First-principles data

Er2FeGa8 [P4/mmm] | r2SCAN meta-GGA | distance between the nearest iron and gallium atoms 2.47 Å | distance between nearest gallium atoms 2.61 Å | distance between the nearest erbium and gallium atoms 2.96 Å
nickel gallium arsenide Ni12GaAs3 [P4/mmm] | r2SCAN meta-GGA | distance between the nearest nickel and arsenic atoms 2.46 Å | distance between nearest nickel atoms 2.49 Å | distance between the nearest nickel and gallium atoms 2.51 Å
zinc tin sulfide Zn2SnS4 [I-42m] | r2SCAN meta-GGA | distance between the nearest zinc and sulfur atoms 2.34 Å | distance between the nearest tin and sulfur atoms 2.41 Å
RhIrAl2 intermetallic [P4/mmm] | r2SCAN meta-GGA | distance between the nearest iridium and aluminum atoms 2.59 Å | distance between the nearest rhodium and aluminum atoms 2.59 Å
Ag4SiSe4 [Cm] | r2SCAN meta-GGA | distance between the nearest silicon and selenium atoms 2.30 Å | distance between the nearest silver and selenium atoms 2.70 Å
titanium niobium germanide TiNb2Ge6 [C222] | r2SCAN meta-GGA | distance between nearest germanium atoms 2.65 Å | distance between the nearest titanium and germanium atoms 2.66 Å | distance between the nearest niobium and germanium atoms 2.69 Å
Ba2Ga3Al [Fmmm] | r2SCAN meta-GGA | distance between nearest gallium atoms 2.54 Å | distance between the nearest gallium and aluminum atoms 2.58 Å | distance between the nearest barium and gallium atoms 3.61 Å | distance between the nearest barium and aluminum atoms 3.64 Å
Na2As2Se5 [C2/m] | r2SCAN+rVV10 | distance between the nearest arsenic and selenium atoms 2.35 Å | distance between nearest selenium atoms 2.69 Å | distance between the nearest sodium and selenium atoms 2.88 Å
cerium plutonium oxide CePuO4 [R-3m] | r2SCAN+U | distance between the nearest plutonium and oxygen atoms 2.34 Å | distance between the nearest cerium and oxygen atoms 2.35 Å
barium gold arsenide Ba8AuAs5 [I-4] | r2SCAN+rVV10 | distance between the nearest barium and arsenic atoms 3.23 Å | distance between the nearest barium and gold atoms 3.43 Å
cesium cadmium iodide Cs3CdI5 [Pnma] | r2SCAN+rVV10 | distance between the nearest cadmium and iodine atoms 2.77 Å | distance between the nearest cesium and iodine atoms 3.70 Å
calcium copper silicide CaCu2Si2 [P4/nmm] | r2SCAN meta-GGA | distance between the nearest copper and silicon atoms 2.38 Å | distance between the nearest calcium and silicon atoms 3.06 Å
K6SbF12 [R-3] | r2SCAN meta-GGA | distance between the nearest antimony and fluorine atoms 1.90 Å | distance between the nearest potassium and fluorine atoms 2.51 Å
Ag4In3Sn2 [C2/m] | r2SCAN meta-GGA | distance between nearest silver atoms 2.75 Å | distance between the nearest silver and indium atoms 2.81 Å | distance between the nearest silver and tin atoms 2.92 Å
CdSbO2I [P21/m] | r2SCAN meta-GGA | distance between the nearest antimony and oxygen atoms 2.01 Å | distance between the nearest cadmium and oxygen atoms 2.28 Å | distance between the nearest cadmium and iodine atoms 3.02 Å
Na2NiIrO4 [P2/m] | r2SCAN+U | distance between the nearest iridium and oxygen atoms 2.01 Å | distance between the nearest nickel and oxygen atoms 2.08 Å | distance between the nearest sodium and oxygen atoms 2.31 Å